Crystal  Case  Theory  Remark  Core-level C 1s binding-energy shift (relative to C bonded to 3 H and C in gaseous AlEt3) [eV]
amorphous SiO2 with 4.1 OH per nm²  C atom (in C2H5; bonded to 3 H and C) of reacted AlEt3 (split into C4H10Al (on O) and C2H5 (on Si)), coverage 0.69 per nm²  HSE06 ΔSCF on r²SCAN+rVV10 geometries  not checked against measurements; one small patch, and a learned potential made the glass; the surface is metastable, as it has a lower form; other products may be lower  -0.55